Compound, Symmetry, Case, Functional, Lowest q = 0 optical phonon frequency ν_opt (minus sign if imaginary) [1/cm]
MoAl, "Cmmm, no. 65", under uniaxial strain of +3% in the [100] direction, PET-OMat-S (machine-learned potential), 97.30
NaNbS2, "P6_3/mmc, no. 194", -2.25% (0001) biaxial strain, PBE, 52.07